First-principles data

We ran MACE-MPA-0 (machine-learned potential) on a neutral vacancy on the Co sublattice (VCo) (site 7 of 13) in Co$_{13}$Pd in #8 (palladium-rich, 42 atoms/cell) and found that its energy of formation is 1.73 eV.
We ran SevenNet-0 (machine-learned potential) on a neutral vacancy on the O sublattice (VO) (site 3 of 8) in Mg$_3$CdZn$_4$O$_8$ in #156 (relative to the pure elements, supercell of 48 atoms) and found that its energy of formation is 2.10 eV.
We ran r2SCAN meta-GGA on a neutral vacancy on the Se sublattice (VSe) (site 5 of 5) in Zn$_7$S$_2$Se$_5$ in #8 (relative to the pure elements, supercell of 42 atoms) and found that its energy of formation is 3.86 eV.
We ran DFT-LDA on a neutral vacancy on the N sublattice (VN) (site 1 of 5) in ordered In$_{0.8}$Ga$_{0.2}$N in #160 (relative to the pure elements, supercell of 30 atoms) (remark: doubtful: it includes the strain energy of another functional's geometry) and found that its energy of formation is 1.94 eV.
When a neutral vacancy on the Ca sublattice (VCa) in Ca$_3$Ni$_4$Si$_4$ in #217 (relative to the pure elements, supercell of 33 atoms) is calculated with DFT (PBEsol), the energy of formation is 2.36 eV.
When a neutral vacancy on the P sublattice (VP) (site 1 of 2) in ordered GaP$_{0.25}$As$_{0.75}$ in #6 (relative to the pure elements, supercell of 32 atoms) is calculated with DFT (PBEsol), the energy of formation is 3.02 eV.
We ran PET-OMat-S (machine-learned potential) on a neutral Cu vacancy in MgSc4PtCu2 in R-3m (32-atom cell, from the pure elements) and found that its energy of formation is 1.20 eV.
When a neutral Ni vacancy in NbNiSn in P63/mmc (36-atom cell, from the pure elements) is calculated with HSE06 hybrid DFT (remark: doubtful: it includes the strain energy of another functional's geometry), the energy of formation is 0.99 eV.
We ran r2SCAN meta-GGA on a neutral vacancy on the Co sublattice (VCo) (next to 6 Co and 6 Cu) in Co$_4$NiCu$_3$ in #166 (relative to the pure elements, supercell of 32 atoms) and found that its energy of formation is 1.31 eV.
When a neutral Nb-on-Ti antisite (site 2 of 4) in Ti3NbC2N2 in Pm (32-atom cell, from the pure elements) is calculated with OFR2 (remark: doubtful: it includes the strain energy of another functional's geometry), the energy of formation is 1.19 eV.
When a neutral vacancy on the Sn sublattice (VSn) (site 3 of 6) in ordered Sn$_{0.5}$Ge$_{0.25}$Si$_{0.25}$ in #6 (relative to the pure elements, supercell of 24 atoms) is calculated with DFT (PBEsol), the energy of formation is 1.57 eV.
When a neutral Zn-on-Pt antisite (ZnPt) in Pt$_2$Cu$_5$Zn in #55 (relative to the pure elements, supercell of 32 atoms) is calculated with r2SCAN meta-GGA, the energy of formation is 0.76 eV.